Computed values

Q: What does r²SCAN give for orthorhombic AuNb14W [Cmmm]?
A: The cell volume per atom is 17.8 A^3/atom.

Q: What does r²SCAN give for Cd2Ge7O16 [P-4b2]?
A: The elastic modulus c11 is 170 GPa, the elastic modulus c12 is 124 GPa, the elastic modulus c13 is 89.8 GPa, the elastic modulus c33 is 238 GPa, the elastic modulus c44 is 43.1 GPa and the elastic modulus c66 is 43.9 GPa.

Q: What does r²SCAN give for Sc6As3SeS2 [C2/m]?
A: The ε_2^inter(0.5 eV) is 6.7, the ε_2^inter(0.75 eV) is 2.3, the ε_2^inter(1 eV) is 1.3, the ε_2^inter(1.25 eV) is 1.1, the ε_2^inter(1.5 eV) is 2.3 and the ε_2^inter(2 eV) is 5.1.

Task: estimate the r²SCAN result for monoclinic Ir7Rh5 [C2/m].
Answer: formation energy per atom 0.00 eV per atom